DFT results

[SevenNet-l3i5 (machine-learned potential)] orthorhombic Pt4CoFe5 (space group Cmmm): formation energy from the elements = -0.25 eV per atom